DFT results

* the reaction SiHBr2* → SiHBr* + Br* on Si-terminated TiSi(210) (axes b < c < a): harmonic transition-state theory on RPBE//rev-vdW-DF2 log10 of the forward rate constant in s⁻¹ (200 °C) 11.6, log10 of the forward rate constant in s⁻¹ (300 °C) 11.8, log10 of the forward rate constant in s⁻¹ (400 °C) 12.0, log10 of the backward rate constant in s⁻¹ (300 °C, per site at unit coverages) 11.1